Simulation summary

Fe2NiB2 (iron nickel boride) in P4/mbm by DFT (r2SCAN) -> g(EF) 0.45 per eV per atom
Tl2CaF8 (thallium calcium fluoride) in C2/m by DFT (r2SCAN) -> theoretical direct gap Eg,dir with spin-orbit coupling included 3.59 eV
SrNiAl9 in P63/mmc by DFT (r2SCAN) -> electric field gradient (EFG) Vzz at strontium nuclei -1.43 ×10²¹ V/m², EFG asymmetry parameter η at the Sr site 0.00, Sr quadrupolar coupling magnitude 10.5 MHz, position of the highest-frequency peak in the strontium NQR spectrum 1.75 MHz
intermetallic Y2HfCo in Pnma by DFT (r2SCAN) -> Drude plasma energy ħΩ_p 2.10 eV, root-mean-square Fermi velocity 1.98 ×10⁵ m/s, product of resistivity and mean free path 23.6 ×10⁻¹⁶ Ω m², min. plasma freq. 1.79 eV, max. plasma freq. 2.33 eV, ρ0λ along the best axis 19.7 ×10⁻¹⁶ Ω m²